First-principles data

1. NdCu3Al2 (Cmmm): DFT-r2SCAN ρ 6.60 g/cm^3, energy above the lowest-energy combination of other phases -8 meV/atom, D(EF) 0.41 per eV per atom
2. CuScS2 (P3m1): DFT-r2SCAN ρ 3.96 g/cm^3, energy above the lowest-energy combination of other phases -30 meV/atom, atomization energy per atom 4.95 eV atom⁻¹
3. orthorhombic Li3AgO2 (Iba2): DFT-r2SCAN ρ 4.22 g/cm^3, energy above the lowest-energy combination of other phases 62 meV/atom, atomization energy per atom 3.70 eV atom⁻¹
4. TbAl3 (R-3m): DFT-r2SCAN ρ 5.17 g/cm^3, energy above the lowest-energy combination of other phases 15 meV/atom, D(EF) 0.27 per eV per atom; vs experiment: TbAl3 (hexagonal): density = 5.124 g/cm³ (X-ray density)
5. orthorhombic SrLu11Ir12 (Cmmm): DFT-r2SCAN ρ 15.85 g/cm^3, energy above the lowest-energy combination of other phases 45 meV/atom, atomization energy per atom 6.54 eV atom⁻¹, D(EF) 0.24 per eV per atom
6. NaPt3 (Pm-3m): DFT-PBE ρ 15.94 g/cm^3, atomization energy per atom 4.51 eV atom⁻¹, D(EF) 0.68 per eV per atom
7. orthorhombic Tb6Ni2Pb (Immm): DFT-r2SCAN ρ 9.10 g/cm^3, energy above the lowest-energy combination of other phases 39 meV/atom, D(EF) 0.85 per eV per atom
8. cubic YPt (Pm-3m): DFT-r2SCAN ρ 11.17 g/cm^3, energy above the lowest-energy combination of other phases 77 meV/atom, atomization energy per atom 6.18 eV atom⁻¹, D(EF) 0.50 per eV per atom
9. DyNiSb2 (P4/nmm): DFT-r2SCAN ρ 8.75 g/cm^3, energy above the lowest-energy combination of other phases 62 meV/atom, D(EF) 0.55 per eV per atom
10. Tl2SiF6 (Fm-3m): DFT-r2SCAN ρ 6.08 g/cm^3, energy above the lowest-energy combination of other phases -53 meV/atom, atomization energy per atom 4.44 eV atom⁻¹; vs experiment: density = 5.72 g/cm³
11. tetragonal Ni3OsIr4 (P-4m2): DFT-r2SCAN ρ 18.21 g/cm^3, energy above the lowest-energy combination of other phases 78 meV/atom, atomization energy per atom 6.26 eV atom⁻¹, D(EF) 0.94 per eV per atom
12. orthorhombic aluminum oxychloride (AlOCl) (Pmmn): DFT-r2SCAN ρ 2.85 g/cm^3, energy above the lowest-energy combination of other phases -1 meV/atom, atomization energy per atom 5.20 eV atom⁻¹; vs experiment: density = 2.6 g/cm³ (powder, X-ray density, X-ray diffraction)